Computed values

Al2Sr5Sb6 [Pnma], point defect Sn_Sb, growth environment most conducive to this defect, lattice site 4c (0.5, 0.25, 0.91) by r2SCAN+rVV10 with HSE06 band edges → formation energy ΔEf with the Fermi level at the center of the bandgap 0.57 eV